Computed values

α-cristobalite SiO2(101) with 4.9 single silanols per nm², Zr atom (in C12H34N4Zr; bonded to 4 N, and to O of the surface) of reacted Zr(NEtMe)4 (turned into C12H34N4Zr (with H2 from the slab, on O)), coverage 0.61 per nm² by r2SCAN+rVV10 (remark: other products may be lower) => minimum Zr–N bond length 2.04 angstrom, length of the longest zirconium–nitrogen bond 2.41 angstrom, adsorbate–surface Zr–O bond length 1.99 angstrom, perpendicular height above the outermost heavy atom of the adsorbate-free substrate 1.8 angstrom